Calculated properties

1. TiAl (titanium monoaluminide) (P4/mmm), interstitial helium atom, energetically preferred site, He with 1 Ti and 4 Al neighbors: r²SCAN (remark: run without spin, though r2SCAN would give the crystal moments) energy quantum of the softest of the three localised helium vibrations with the host held fixed 63 meV, second-lowest of the three local vibrational mode energies of He (host atoms fixed) 63 meV, highest of the three localised-mode energies of helium (frozen host) 96 meV
2. WC (tungsten monocarbide) (P-6m2), V_C–He complex, 4 W and 1 C around the helium atom: r²SCAN energy quantum of the softest of the three localised helium vibrations with the host held fixed 35 meV, second-lowest of the three local vibrational mode energies of He (host atoms fixed) 47 meV, highest of the three localised-mode energies of helium (frozen host) 106 meV